First-principles data

InGaZnO$_{4}$ quenched into the amorphous state at 3 K ps⁻¹, Zn atom (bonded to 4 O and 1 H; to 4 O without the defect; 2.01 Å from the defect) at interstitial H (charge -1; as H on metal; nearest metals Ga at 1.6 Å, Zn at 2.0 Å, Zn at 2.4 Å, Ga at 3.1 Å and Zn at 3.1 Å) / LAK on r2SCAN geometries (remark: such values missed their lab check; a learned potential made the glass; usually not the lowest form at this charge) / quadrupole coupling C_Q of ⁶⁷Zn -23.8 MHz